We ran r²SCAN+rVV10 on the reaction Hf-O + HBr → Hf-Br + H-O of one molecule with one Hf-O bond in amorphous HfO2 (at one 2.21 Å bond picked for a low transition state, with the attacked Hf bonded to 7 O, and the leaving O to 3 Hf at angles of 93° and 122° to the bond, in the product) (remark: a learned potential made the glass; other bonds change too; the molecule splits at another bond first; the attacked bond doesn't fully break) and found that its distance from the attacked Hf to the leaving O is 2.23 Å, its distance from the attacked Hf to the molecule's Br is 3.01 Å, its distance from the molecule's Br to the transferred H is 1.90 Å and its distance from the leaving O to the transferred H is 0.99 Å. We ran r²SCAN+rVV10 on the reaction Hf-O + HCl → Hf-Cl + H-O of one molecule with one Hf-O bond in amorphous HfSiO4 (at one 2.11 Å bond picked as typical, with the attacked Hf bonded to 6 O, and the leaving O to 1 Si and 2 Hf at angles of 92° and 135° to the bond, with the molecule beside it, before it reacts) (remark: a learned potential made the glass) and found that its distance from the attacked Hf to the leaving O is 2.11 Å, its distance from the attacked Hf to the molecule's Cl is 2.94 Å, its distance from the molecule's Cl to the transferred H is 1.31 Å and its distance from the leaving O to the transferred H is 2.55 Å.